First-principles data

crystal, symmetry, method, result
Ba2MnSe2F2, #115, DFT (r2SCAN), heat of formation -2.75 eV per atom
PdAu4Al, Amm2, DFT (r2SCAN), bulk elastic modulus 156 GPa